ordered Zr0.5Ti0.5As [P6_3mc] by DFT-PBEsol -> bulk modulus B0 129 GPa
ordered ZnIn1.5Al0.5O4 [R-3m] by PET-OMAD-S (machine-learned potential) -> bulk modulus B0 153 GPa
double antiperovskite Na6OSI2 by DFT-PBEsol -> bulk modulus B0 26 GPa
SbOCl2Br [C2/m] by rVV10 -> bulk modulus B0 23 GPa
AlLuB2O6 [R-3] by PET-OMAD-S (machine-learned potential) -> bulk modulus B0 155 GPa
NaICl [P1] by DFT-PBEsol -> bulk modulus B0 13 GPa
MgGeO3 [P21/m] by rev-vdW-DF2 -> bulk modulus B0 60 GPa; vs observed: MgGeO3 (ilmenite, R-3): bulk modulus = 195 GPa (diamond-anvil powder XRD)
Ag2Pd3Ni5 [C2] by DFT-PBEsol (remark: doubtful: it relaxed to a cell whose proportions differ from the given one's by over 8%) -> bulk modulus B0 185 GPa
SnPd7 [Fm-3m] by MACE-MPA-0 (machine-learned potential) -> bulk modulus B0 144 GPa
HfGeP [P4/nmm] by DFT-HSE06 -> bulk modulus B0 132 GPa
ordered Sn0.25Ge0.5Si0.25S2 [P-4] by MACE-MPA-0 (machine-learned potential) -> bulk modulus B0 22 GPa
MgPtAs [F-43m] by DFT-PBEsol -> bulk modulus B0 110 GPa
TiCoZn [Cmcm] by DFT-PBEsol -> bulk modulus B0 168 GPa
YGeS [P4/nmm] by DFT-HSE06 -> bulk modulus B0 85 GPa
ZnSiO3 [P-1] by MACE-MPA-0 (machine-learned potential) -> bulk modulus B0 70 GPa; vs observed: ZnSiO3 (ilmenite): bulk modulus = 216 GPa (K' assumed 4, static compression XRD)
Nb2AlLuO8 [Cm] by DFT-PBEsol -> bulk modulus B0 159 GPa